| Formula | System | Theory | Remark | Minimum segregation energy over all sites, relative to a substitutional site in bulk CuAl2 (negative if bound) [eV] |
|---|---|---|---|---|
| Co substituting for Al at the (112)[1-10] symmetric tilt grain boundary in θ-CuAl2 | one solute atom per 0.83 nm² | DFT (r2SCAN) | not checked against measurements; a lower, rearranged form isn't counted | -1.07 |